Simulation summary

With PBE0-D3(BJ), we obtain for gaseous TaCl5(PMe3) a shortest Ta-Cl bond length (center to ligand) of 2.288 Å, a longest tantalum-chlorine distance from centre to ligand of 2.341 Å, an interatomic distance between the central tantalum atom and the phosphorus atom of the ligand of 2.692 Å, an intrinsic atomic orbital charge on the central Ta of 1.22 e and a Bader charge of the central Ta atom of 2.59 e.